compound	symmetry	method	volume [A^3/atom]
CoPt7Ge4	Pm	r2SCAN	15.1
NaLiZnO2	C2/m	r2SCAN	11.5